Calculated properties

With r²SCAN+rVV10, we obtain for AlGePo (R-3m, no. 166) an E_f of -0.2 eV/atom.

With r²SCAN+U, we obtain for a Ca3ZnNi4(SO4)8(2 0 -3) slab (C2/m, no. 12) a surface energy per unit area of 0.6 J m-2.